Calculated properties

formula  space group  functional  result
NbAlO4  No. 216  r²SCAN  mean electron effective mass 2.39 m_e
ZnMg3Ge2O8  No. 166  WC  volume 10.3 Å³/atom